Relaxed structures from a DFT study of interstitial O near the interface of Al2SiO5 on GaN(0001)

They can include metastable forms and reference structures, such as a clean host or a free molecule. Learned potentials proposed many of the starting structures, and made any amorphous part.

A periodic cell (Al30Ga75H4N75O77Si15, charge +1, net moment 1 μB), relaxed in r2SCAN:
276
Lattice="11.4785 0 0 -0.4415 11.47 0 0.5053 -0.5656 23.5528" pbc="T T T"
N 3.607 0.921 0.045
N 8.125 5.534 0
N 10.314 7.842 0.038
N 1.026 10.134 0.04
N 0.49 1.666 0.051
N 2.709 3.949 0.07
N 9.414 10.887 0.054
Ga 8.485 0.734 0.482
Ga 5.406 1.483 0.506
Ga 7.583 3.736 0.537
N 4.993 6.29 0.483
Ga 6.814 6.863 0.508
Ga 3.607 7.573 0.542
Ga 10.707 3.004 0.641
Ga 4.502 4.451 0.592
Ga 1.449 5.289 0.636
Ga 9.912 6.002 0.601
Ga 5.894 9.835 0.555
Ga 2.838 10.566 0.621
Ga 2.258 2.185 0.699
Ga 0.605 8.332 0.659
Ga 8.97 9.095 0.686
Ga -0.304 11.383 0.712
N 8.486 0.692 2.468
N 5.418 1.439 2.489
N 7.609 3.749 2.509
N 6.905 6.859 2.473
N 5.87 9.871 2.524
N 2.301 2.189 2.621
N 10.704 2.978 2.588
N 4.508 4.441 2.586
N 1.457 5.292 2.589
N 9.876 6.035 2.554
Ga 5.037 6.312 2.568
N 3.585 7.604 2.564
N 0.576 8.334 2.589
N 8.986 9.123 2.605
N 2.778 10.621 2.575
N -0.321 11.38 2.628
Ga 6.734 0.18 3.166
Ga 3.659 0.93 3.205
Ga 0.539 1.697 3.25
Ga 8.921 2.472 3.167
Ga 5.85 3.228 3.18
Ga 2.761 3.988 3.224
Ga 11.172 4.76 3.212
Ga 8.094 5.531 3.16
Ga 10.287 7.822 3.217
Ga 7.205 8.606 3.183
Ga 4.099 9.337 3.199
Ga 1.019 10.113 3.242
Ga 9.374 10.91 3.21
Ga 1.889 7.06 3.258
O 5.523 6.463 4.59
N 6.724 0.167 5.133
N 8.917 2.462 5.128
N 5.84 3.216 5.146
N 8.133 5.499 5.131
N 7.214 8.655 5.147
N 3.633 0.929 5.168
N 0.518 1.678 5.196
N 2.681 3.927 5.18
N 11.161 4.738 5.16
N 1.781 7.064 5.204
N 10.248 7.834 5.171
N 4.072 9.35 5.169
N 0.989 10.121 5.195
N 9.378 10.912 5.161
N 4.51 6.157 5.416
Ga 11.572 -0.091 5.841
Ga 8.483 0.69 5.795
Ga 5.402 1.424 5.792
Ga 2.271 2.161 5.834
Ga 10.679 2.966 5.792
Ga 7.605 3.736 5.779
Ga 1.423 5.255 5.824
Ga 9.879 6.026 5.786
Ga 6.995 6.879 5.779
Ga 0.505 8.359 5.847
Ga 8.961 9.145 5.805
Ga 5.835 9.858 5.806
Ga 2.749 10.632 5.838
Ga 4.425 4.297 5.867
Ga 3.458 7.684 5.898
N 8.486 0.679 7.747
N 5.373 1.444 7.739
N 10.684 2.968 7.744
N 7.59 3.725 7.729
N 9.824 6.036 7.729
N 6.689 6.787 7.676
N 11.554 -0.107 7.807
N 2.284 2.184 7.801
N 4.476 4.461 7.787
N 1.423 5.267 7.769
N 3.598 7.58 7.81
N 0.544 8.357 7.801
N 8.919 9.089 7.757
N 5.811 9.857 7.756
N 2.733 10.61 7.803
Ga 8.044 5.519 8.317
Ga 6.71 0.184 8.36
Ga 3.628 0.914 8.432
Ga 0.502 1.683 8.415
Ga 8.926 2.463 8.384
Ga 5.822 3.219 8.396
Ga 2.714 3.981 8.435
Ga 11.136 4.746 8.377
Ga 4.915 6.267 8.379
Ga 1.845 7.05 8.438
Ga 10.256 7.821 8.39
Ga 7.141 8.579 8.372
Ga 9.337 10.863 8.441
Ga 4.056 9.339 8.47
Ga 0.976 10.133 8.499
N 8.054 5.542 10.237
N 6.698 0.213 10.282
N 8.932 2.479 10.344
N 5.805 3.247 10.33
N 11.146 4.743 10.323
N 4.922 6.25 10.342
N 10.289 7.807 10.327
N 7.128 8.554 10.304
N 3.624 0.906 10.399
N 0.484 1.679 10.376
N 2.715 3.991 10.389
N 1.869 7.045 10.359
N 4.055 9.297 10.413
N 9.293 10.847 10.414
N 0.965 10.161 10.516
Ga 2.268 2.189 10.908
Ga 7.585 3.785 10.863
Ga 9.812 6.03 10.866
Ga 6.695 6.767 10.895
Ga 5.834 9.872 10.916
Ga 8.426 0.702 10.976
Ga 5.39 1.45 10.956
Ga 10.68 2.994 10.993
Ga 4.485 4.498 11.04
Ga 1.41 5.288 10.984
Ga 0.562 8.316 10.983
Ga 8.889 9.012 11.023
Ga 11.466 -0.076 11.07
Ga 3.626 7.511 11.12
Ga 2.8 10.589 11.147
H 8.989 8.681 12.509
O 6.011 10.323 12.624
O 7.553 3.825 12.708
O 9.77 5.666 12.708
O 6.814 6.405 12.681
O 8.337 1.069 12.841
O 5.44 1.801 12.813
O 2.217 2.068 12.767
O 0.954 8.181 12.797
O 11.063 0.357 12.919
O 11.085 3.146 12.896
O 4.147 4.156 12.899
O 1.156 5.458 12.871
O 3.552 7.067 12.896
O 3.299 10.476 12.913
Al 7.101 2.25 13.409
Al 0.593 1.762 13.526
Al 11.119 4.823 13.495
Al 8.167 5.43 13.508
Al 3.853 2.237 13.608
Al 2.116 6.68 13.786
Al 9.484 0.167 13.908
Si 6.424 10.067 14.123
O 8.111 10.083 14.066
Si 0.532 8.837 14.221
Al 6.333 7.045 14.292
Si 4.251 4.775 14.423
Si 2.853 10.817 14.408
O 10.471 8.907 14.502
O 1.312 10.229 14.456
O 8.111 7.036 14.613
O 3.445 0.918 14.695
O 5.908 8.643 14.659
O 5.53 5.604 14.845
O 8.721 4.479 14.881
Al 8.817 8.627 14.884
O 7.133 2.357 15.08
O 4.075 3.264 15.121
O 2.909 5.507 15.065
O 1.13 7.552 15.117
O 6.435 -0.283 15.169
O 0.751 1.695 15.199
O 11.181 5.228 15.269
O 9.707 0.72 15.496
O 3.525 10.28 15.864
Si 9.745 4.742 16.02
Al 0.079 6.744 16.459
O 8.62 9.166 16.484
Al 1.015 0.78 16.575
Si 6.655 2.424 16.558
Al 5.577 -0.354 16.659
Al 3.566 2.379 16.7
O 5.276 1.53 16.835
O 10.075 3.345 16.833
O 1.749 3.493 16.901
Al 2.741 5.029 16.903
O 9.696 6.104 16.948
O 0.722 10.539 16.893
Al 9.463 1.377 17.023
O 6.582 3.896 17.16
O 2.641 0.962 17.308
O 1.458 6.166 17.424
Al 2.625 10.633 17.412
O 7.746 1.622 17.547
O 3.889 6.637 17.532
O 11.137 8.113 17.474
O 6.749 6.83 17.556
Al 11.7 3.226 17.655
O 3.955 3.878 17.715
O 6.527 10.169 17.78
O 11.286 1.383 17.884
Si 8.128 9.704 17.871
Si 0.37 9.403 18.013
Al 8.437 6.76 18.179
O 2.012 9.047 18.218
O 4.184 10.822 18.228
O 9.349 -0.285 18.254
Si 5.333 6.958 18.284
Al 2.444 7.318 18.407
Al 5.516 4.061 18.501
O 8.381 8.439 18.885
O 11.31 4.145 19.079
O 4.976 8.292 19.132
Al 5.41 10.042 19.195
O 11.227 10.195 19.241
Al 10.735 0.154 19.262
O 8.791 5.324 19.26
O 5.406 5.639 19.339
Al 7.527 1.804 19.403
O 9.179 2.566 19.421
O 6.185 2.913 19.643
Si 9.773 4.117 19.62
O 7.083 0.175 20.021
O 2.226 6.921 20.025
O 10.69 0.918 20.905
O 5.401 9.979 21.041
Al 5.683 5.963 21.069
O 10.167 3.846 21.249
O 1.781 -0.372 21.3
O 7.682 2.14 21.333
O 1.426 2.564 21.289
O 2.395 4.701 21.303
O 9.457 7.293 21.257
O 6.409 7.519 21.269
O 8.09 9.903 21.292
O 4.602 2.463 21.416
O 0.383 6.035 21.446
O 0.295 8.638 21.43
O 2.969 9.027 21.366
Al 9.459 2.181 21.525
Si 6.187 2.946 21.534
Si 2.463 6.327 21.495
Si 6.779 10.811 21.459
Al 0.505 4.228 21.569
O 6.415 4.545 21.615
O 4.136 6.648 21.582
Al 8.003 8.176 21.585
Al 4.633 8.451 21.609
Al 0.846 0.985 21.747
Al 3.074 3.157 21.78
Si 10.934 7.311 21.837
Si 1.562 9.594 21.817
H 8.664 4.958 22.534
H 4.065 0.368 22.578
H 9.923 10.258 22.587
N 7.2 -0.338 23.233
N 9.485 1.945 23.419
N 6.323 2.68 23.421
N 2.336 6.521 23.362
N 11.726 4.169 23.502
N 7.789 8.082 23.499
N 4.662 8.755 23.511

A periodic cell (Al30Ga75H4N75O77Si15, charge +1, net moment 1 μB), relaxed in r2SCAN:
276
Lattice="11.4785 0 0 -0.4415 11.47 0 0.5053 -0.5656 23.5528" pbc="T T T"
N 3.591 0.919 0.002
N 0.452 1.669 0.036
N 10.27 7.856 0.041
N 7.228 8.616 0.031
N 0.986 10.155 0.025
N 2.677 3.978 0.106
N 8.05 5.561 0.066
N 9.372 10.879 0.07
Ga 8.45 0.729 0.493
Ga 5.382 1.498 0.489
Ga 7.568 3.739 0.54
Ga 4.532 4.532 0.523
Ga 1.353 5.353 0.514
Ga 3.627 7.543 0.512
Ga 2.229 2.156 0.629
Ga 10.679 3.02 0.619
Ga 9.853 6.015 0.573
Ga 6.684 6.841 0.609
Ga 0.565 8.356 0.631
Ga 5.84 9.841 0.55
Ga 2.812 10.552 0.575
Ga 8.926 9.088 0.706
Ga -0.344 11.388 0.705
N 8.468 0.695 2.477
N 5.394 1.447 2.477
N 7.595 3.744 2.51
N 4.52 4.502 2.521
N 1.349 5.374 2.457
N 9.797 6.057 2.542
N 3.604 7.559 2.52
N 5.839 9.885 2.521
N 2.754 10.621 2.543
N 2.295 2.189 2.575
N 10.695 2.994 2.576
N 6.702 6.816 2.573
N 0.542 8.362 2.569
N 8.936 9.112 2.626
N -0.349 11.401 2.628
Ga 2.693 4.053 2.768
Ga 6.716 0.185 3.165
Ga 3.65 0.922 3.188
Ga 0.533 1.721 3.239
Ga 8.915 2.472 3.161
Ga 5.836 3.222 3.156
Ga 11.11 4.791 3.175
Ga 8.027 5.534 3.164
Ga 4.93 6.289 3.161
Ga 1.862 7.093 3.194
Ga 10.259 7.828 3.212
Ga 7.148 8.599 3.192
Ga 4.076 9.338 3.164
Ga 0.997 10.135 3.222
Ga 9.348 10.906 3.214
O 2.306 4.379 4.67
N 6.737 0.166 5.13
N 8.968 2.449 5.122
N 5.921 3.187 5.119
N 11.059 4.789 5.135
N 8.016 5.525 5.13
N 4.94 6.268 5.13
N 7.158 8.592 5.148
N 4.087 9.307 5.133
N 3.676 0.843 5.153
N 0.561 1.701 5.195
N 1.838 7.141 5.154
N 10.256 7.84 5.167
N 0.988 10.151 5.177
N 9.367 10.89 5.163
N 3.101 3.638 5.471
Ga 11.557 -0.089 5.834
Ga 8.493 0.686 5.795
Ga 5.419 1.427 5.788
Ga 10.711 2.984 5.793
Ga 7.665 3.718 5.769
Ga 1.199 5.492 5.825
Ga 9.751 6.067 5.776
Ga 6.706 6.816 5.769
Ga 3.638 7.543 5.801
Ga 0.523 8.403 5.827
Ga 8.917 9.107 5.793
Ga 5.834 9.856 5.788
Ga 2.778 10.551 5.824
Ga 2.311 1.951 5.929
Ga 4.759 4.518 5.872
N 8.508 0.68 7.745
N 5.39 1.449 7.736
N 10.715 2.967 7.741
N 7.623 3.722 7.724
N 1.446 5.259 7.706
N 9.836 6.034 7.718
N 6.711 6.791 7.719
N 3.652 7.541 7.744
N 8.934 9.088 7.747
N 5.831 9.857 7.743
N 11.57 -0.107 7.799
N 4.558 4.504 7.787
N 0.57 8.35 7.779
N 2.757 10.589 7.79
N 2.312 2.142 7.854
Ga 8.056 5.527 8.322
Ga 6.731 0.181 8.352
Ga 0.512 1.674 8.439
Ga 8.952 2.462 8.387
Ga 5.86 3.216 8.406
Ga 2.775 3.979 8.376
Ga 11.149 4.747 8.373
Ga 4.962 6.286 8.441
Ga 1.899 7.056 8.403
Ga 10.275 7.819 8.373
Ga 7.162 8.573 8.37
Ga 4.081 9.307 8.438
Ga 9.352 10.856 8.438
Ga 3.672 0.877 8.46
Ga 0.996 10.129 8.488
N 8.081 5.54 10.243
N 6.723 0.214 10.271
N 8.959 2.481 10.343
N 5.831 3.246 10.338
N 2.749 3.995 10.347
N 11.176 4.747 10.312
N 1.903 7.04 10.326
N 10.312 7.805 10.306
N 7.151 8.558 10.306
N 3.655 0.893 10.415
N 0.504 1.68 10.386
N 4.948 6.253 10.384
N 4.079 9.283 10.387
N 9.318 10.845 10.416
N 0.987 10.161 10.498
Ga 2.297 2.194 10.892
Ga 7.614 3.787 10.873
Ga 9.838 6.034 10.867
Ga 6.729 6.772 10.912
Ga 5.853 9.871 10.906
Ga 8.448 0.702 10.977
Ga 5.421 1.444 10.968
Ga 10.703 2.999 11
Ga 1.443 5.287 10.973
Ga 0.585 8.31 10.954
Ga 8.914 9.008 11.02
Ga 11.492 -0.078 11.076
Ga 4.509 4.495 11.057
Ga 3.646 7.514 11.133
Ga 2.824 10.569 11.142
H 9.015 8.634 12.497
O 6.029 10.356 12.607
O 7.587 3.829 12.716
O 9.799 5.673 12.709
O 6.847 6.401 12.693
O 8.359 1.085 12.84
O 5.465 1.811 12.816
O 2.24 2.095 12.751
O 0.964 8.175 12.758
O 11.097 0.369 12.921
O 11.104 3.156 12.894
O 4.163 4.157 12.921
O 1.19 5.447 12.868
O 3.572 7.066 12.905
O 3.322 10.394 12.899
Al 7.122 2.259 13.42
Al 0.625 1.78 13.526
Al 11.143 4.83 13.507
Al 8.201 5.428 13.525
Al 3.87 2.234 13.613
Al 2.156 6.649 13.805
Al 9.513 0.186 13.903
O 8.148 10.097 14.022
Si 6.459 10.084 14.099
Si 0.556 8.821 14.186
Al 6.355 7.042 14.298
O 1.332 10.208 14.441
Si 2.877 10.782 14.385
Si 4.278 4.761 14.457
O 10.496 8.876 14.476
O 3.463 0.881 14.636
O 8.131 7.031 14.633
O 5.947 8.654 14.623
O 8.78 4.473 14.89
O 5.561 5.596 14.857
Al 8.839 8.632 14.858
O 7.124 2.415 15.086
O 4.086 3.247 15.142
O 2.948 5.507 15.109
O 1.166 7.547 15.086
O 6.477 -0.269 15.155
O 0.802 1.758 15.197
O 11.206 5.258 15.277
O 9.741 0.776 15.476
O 3.557 10.276 15.851
Si 9.778 4.771 16.049
Al 0.098 6.775 16.435
O 8.631 9.236 16.428
Al 5.617 -0.366 16.646
Al 1.07 0.864 16.587
Si 6.682 2.451 16.577
O 5.315 1.534 16.84
Al 3.649 2.413 16.763
O 10.116 3.406 16.911
O 0.76 10.614 16.879
Al 9.497 1.376 17.027
O 1.757 3.535 17.017
Al 2.772 5.058 16.976
O 9.703 6.139 16.959
O 6.623 3.904 17.226
O 2.7 1.003 17.308
O 1.458 6.201 17.423
O 11.159 8.178 17.391
Al 2.658 10.661 17.394
O 7.775 1.61 17.523
O 4.017 3.907 17.745
O 3.89 6.632 17.686
O 6.707 6.811 17.713
O 6.529 10.143 17.749
Al 11.714 3.266 17.768
Si 8.141 9.715 17.834
O 11.31 1.411 17.904
Si 0.39 9.45 17.966
O 9.363 -0.265 18.233
Al 8.426 6.761 18.216
O 2.025 9.083 18.19
O 4.212 10.83 18.215
Al 2.411 7.354 18.432
Si 5.32 6.923 18.509
Al 5.569 4.099 18.589
O 8.43 8.464 18.835
Al 5.441 10.084 19.212
O 11.239 10.206 19.213
Al 10.744 0.157 19.255
O 11.316 4.099 19.26
O 8.805 5.321 19.253
O 4.962 8.323 19.277
Al 7.527 1.724 19.372
O 9.147 2.546 19.433
O 5.395 5.605 19.537
O 6.187 2.818 19.636
Si 9.714 4.095 19.673
O 7.083 0.077 19.949
O 2.055 6.979 20.032
O 10.668 0.911 20.903
O 5.342 10.039 21.083
O 1.748 -0.359 21.284
O 7.648 1.959 21.334
O 1.411 2.573 21.28
O 10.044 3.826 21.303
O 2.314 4.741 21.296
O 9.374 7.314 21.28
O 6.351 7.508 21.332
O 8.04 9.877 21.343
O 4.595 2.638 21.421
O 0.252 6.032 21.432
O 0.224 8.661 21.441
O 2.923 9.047 21.354
Al 9.415 2.139 21.54
Si 6.233 2.936 21.491
Al 0.42 4.24 21.461
O 6.695 4.478 21.49
Al 5.674 5.883 21.471
Si 2.422 6.374 21.465
O 4.053 6.684 21.477
Al 4.607 8.443 21.502
Si 6.748 10.817 21.472
Al 0.823 0.998 21.732
Al 7.924 8.156 21.676
Al 3.03 3.22 21.785
Si 10.86 7.326 21.831
Si 1.514 9.603 21.797
H 4.063 0.34 22.534
H 8.513 4.998 22.598
H 9.881 10.24 22.603
N 7.171 -0.336 23.253
N 2.3 6.561 23.326
N 9.455 1.934 23.432
N 6.315 2.689 23.404
N 11.652 4.173 23.442
N 5.467 5.732 23.505
N 4.624 8.741 23.482

A periodic cell (Al30Ga75H4N75O77Si15, charge -1, net moment 1 μB), relaxed in r2SCAN:
276
Lattice="11.4785 0 0 -0.4415 11.47 0 0.5053 -0.5656 23.5528" pbc="T T T"
N 3.595 0.935 0.025
N 2.705 3.963 0.047
N 7.243 8.601 0.043
N 1.006 10.132 0.034
N 0.484 1.663 0.061
N 8.078 5.548 0.076
N 10.291 7.839 0.059
N 9.394 10.864 0.083
Ga 8.47 0.713 0.514
Ga 5.396 1.494 0.49
Ga 4.534 4.495 0.527
Ga 3.652 7.566 0.498
Ga 7.579 3.73 0.556
Ga 1.429 5.298 0.589
Ga 9.881 6 0.614
Ga 6.689 6.818 0.634
Ga 5.854 9.833 0.559
Ga 2.828 10.562 0.591
Ga 2.26 2.21 0.7
Ga 10.709 3.003 0.664
Ga 0.598 8.324 0.662
Ga 8.944 9.07 0.73
Ga -0.315 11.377 0.726
N 4.606 4.399 2.434
N 3.632 7.685 2.42
N 8.485 0.681 2.49
N 5.415 1.416 2.47
N 7.635 3.726 2.516
N 1.359 5.288 2.51
N 5.869 9.888 2.521
N 2.302 2.202 2.622
N 10.704 2.971 2.604
N 9.814 6.039 2.572
N 6.697 6.796 2.587
N 0.562 8.336 2.594
N 8.945 9.09 2.645
N 2.751 10.644 2.551
N -0.342 11.379 2.642
Ga 5.868 3.199 3.143
Ga 4.856 6.256 3.132
Ga 6.729 0.178 3.174
Ga 3.649 0.935 3.203
Ga 8.931 2.458 3.183
Ga 2.812 4.011 3.236
Ga 11.13 4.766 3.224
Ga 8.03 5.524 3.184
Ga 10.282 7.812 3.243
Ga 7.145 8.574 3.204
Ga 4.088 9.371 3.155
Ga 1.007 10.112 3.247
Ga 9.357 10.886 3.231
Ga 0.549 1.701 3.267
Ga 1.932 7.081 3.268
O 3.157 5.761 3.919
N 6.716 0.174 5.14
N 8.925 2.46 5.143
N 5.832 3.217 5.116
N 8.057 5.518 5.148
N 4.063 9.335 5.134
N 3.631 0.891 5.168
N 0.516 1.674 5.214
N 11.152 4.761 5.168
N 4.983 6.288 5.205
N 10.234 7.838 5.194
N 7.144 8.592 5.162
N 0.966 10.139 5.201
N 9.348 10.884 5.18
N 2.714 3.842 5.267
N 1.767 7.156 5.283
Ga 11.549 -0.092 5.845
Ga 8.474 0.688 5.799
Ga 5.381 1.447 5.778
Ga 10.693 2.981 5.795
Ga 7.589 3.732 5.764
Ga 4.48 4.484 5.774
Ga 1.471 5.276 5.774
Ga 9.828 6.036 5.783
Ga 6.731 6.799 5.783
Ga 3.607 7.55 5.796
Ga 8.899 9.099 5.803
Ga 5.81 9.855 5.787
Ga 2.748 10.589 5.823
Ga 2.291 2.124 5.874
Ga 0.494 8.387 5.888
N 5.37 1.453 7.735
N 7.593 3.727 7.726
N 4.496 4.497 7.743
N 9.826 6.038 7.734
N 6.705 6.793 7.739
N 5.812 9.863 7.749
N 11.547 -0.102 7.819
N 8.488 0.683 7.755
N 2.287 2.162 7.844
N 10.69 2.974 7.753
N 1.432 5.27 7.753
N 3.634 7.558 7.759
N 0.534 8.375 7.843
N 8.911 9.092 7.765
N 2.734 10.599 7.801
Ga 6.706 0.19 8.346
Ga 8.048 5.526 8.314
Ga 3.636 0.899 8.433
Ga 0.501 1.686 8.423
Ga 8.928 2.471 8.377
Ga 5.813 3.239 8.364
Ga 2.74 3.988 8.385
Ga 11.153 4.759 8.36
Ga 4.933 6.271 8.393
Ga 1.873 7.057 8.387
Ga 10.249 7.824 8.393
Ga 7.139 8.577 8.371
Ga 4.057 9.315 8.434
Ga 9.333 10.86 8.443
Ga 0.976 10.144 8.503
N 8.066 5.543 10.244
N 6.703 0.221 10.273
N 8.938 2.485 10.345
N 5.808 3.257 10.316
N 11.159 4.751 10.321
N 1.888 7.051 10.333
N 10.289 7.811 10.335
N 7.131 8.564 10.312
N 3.632 0.901 10.406
N 0.485 1.685 10.389
N 2.732 3.996 10.368
N 4.931 6.252 10.363
N 4.061 9.293 10.393
N 9.296 10.849 10.431
N 0.969 10.171 10.526
Ga 5.396 1.46 10.942
Ga 2.278 2.198 10.889
Ga 7.588 3.791 10.853
Ga 9.822 6.034 10.863
Ga 6.706 6.773 10.892
Ga 5.833 9.879 10.901
Ga 8.427 0.71 10.974
Ga 10.686 3.005 10.989
Ga 4.49 4.501 11.038
Ga 1.429 5.295 10.958
Ga 0.575 8.315 10.956
Ga 8.889 9.012 11.032
Ga 11.472 -0.069 11.078
Ga 3.634 7.515 11.115
Ga 2.811 10.582 11.138
H 8.972 8.642 12.512
O 6.024 10.349 12.608
O 7.565 3.842 12.704
O 9.788 5.681 12.714
O 6.839 6.42 12.685
O 8.34 1.097 12.845
O 5.446 1.819 12.802
O 2.226 2.1 12.757
O 0.971 8.174 12.773
O 11.076 0.38 12.932
O 11.09 3.164 12.901
O 4.159 4.168 12.917
O 1.188 5.457 12.867
O 3.575 7.081 12.901
O 3.321 10.42 12.901
Al 7.098 2.273 13.405
Al 0.61 1.787 13.524
Al 11.142 4.842 13.489
Al 8.184 5.438 13.51
Al 3.859 2.251 13.607
Al 2.147 6.675 13.788
Al 9.495 0.211 13.914
O 8.138 10.116 14.032
Si 6.45 10.094 14.101
Si 0.554 8.831 14.193
Al 6.349 7.058 14.288
Si 4.273 4.777 14.446
O 1.329 10.223 14.438
Si 2.875 10.801 14.385
O 10.494 8.893 14.473
O 3.458 0.9 14.645
O 8.124 7.051 14.628
O 5.941 8.666 14.637
O 8.743 4.493 14.889
O 5.557 5.611 14.85
Al 8.835 8.649 14.854
O 7.086 2.426 15.072
O 4.078 3.266 15.138
O 2.95 5.531 15.102
O 1.16 7.558 15.099
O 6.462 -0.259 15.153
O 0.791 1.738 15.197
O 11.198 5.261 15.262
O 9.721 0.788 15.493
O 3.55 10.284 15.849
Si 9.768 4.771 16.026
Al 0.101 6.765 16.444
O 8.654 9.262 16.425
Al 1.056 0.817 16.57
Si 6.654 2.449 16.567
Al 5.612 -0.349 16.65
O 5.282 1.54 16.831
Al 3.602 2.424 16.755
O 10.129 3.38 16.835
O 0.761 10.573 16.872
Al 9.488 1.425 17.038
O 1.799 3.523 16.955
Al 2.798 5.07 16.967
O 9.707 6.128 16.955
O 6.611 3.904 17.213
O 2.68 0.985 17.304
O 1.47 6.19 17.423
O 11.164 8.153 17.424
Al 2.66 10.649 17.398
O 7.742 1.588 17.495
Al 0.26 3.248 17.686
O 3.895 6.625 17.688
O 6.722 6.798 17.72
O 6.54 10.145 17.749
O 4.015 3.904 17.756
Si 8.156 9.723 17.835
O 11.329 1.401 17.88
Si 0.393 9.434 17.985
Al 8.441 6.743 18.233
O 2.03 9.071 18.205
O 4.217 10.826 18.214
O 9.364 -0.257 18.25
Si 5.332 6.911 18.512
Al 2.416 7.338 18.454
Al 5.574 4.088 18.594
O 8.448 8.457 18.818
O 11.336 4.109 19.141
Al 5.455 10.08 19.209
O 11.243 10.217 19.212
Al 10.752 0.176 19.257
O 9.199 2.531 19.294
O 8.838 5.299 19.253
O 4.972 8.32 19.256
Al 7.572 1.725 19.363
O 5.399 5.596 19.535
O 6.228 2.814 19.617
Si 9.769 4.063 19.62
O 7.103 0.088 19.959
O 2.051 6.96 20.05
O 10.689 0.907 20.913
O 5.359 10.035 21.062
O 10.117 3.765 21.247
O 1.745 -0.38 21.295
O 7.73 2.003 21.285
O 1.428 2.56 21.281
O 2.327 4.729 21.282
O 9.386 7.312 21.29
O 6.366 7.506 21.321
O 2.931 9.045 21.333
O 8.052 9.856 21.332
O 4.631 2.647 21.374
O 0.228 5.995 21.437
O 0.24 8.633 21.447
Si 6.274 2.941 21.483
Al 0.458 4.226 21.543
O 6.729 4.486 21.467
Al 5.693 5.88 21.5
Si 2.449 6.355 21.482
O 4.072 6.687 21.463
Al 4.617 8.451 21.508
Si 6.767 10.803 21.471
Al 9.467 2.119 21.6
Al 7.935 8.142 21.701
Al 0.85 0.989 21.763
Al 3.061 3.207 21.764
Si 1.525 9.582 21.812
Si 10.871 7.303 21.852
H 4.046 0.371 22.558
H 8.535 4.997 22.608
H 9.904 10.22 22.617
N 7.196 -0.337 23.241
N 2.319 6.531 23.327
N 6.348 2.671 23.357
N 4.646 8.77 23.445
N 9.483 1.923 23.462
N 11.689 4.16 23.488
N 5.48 5.718 23.489
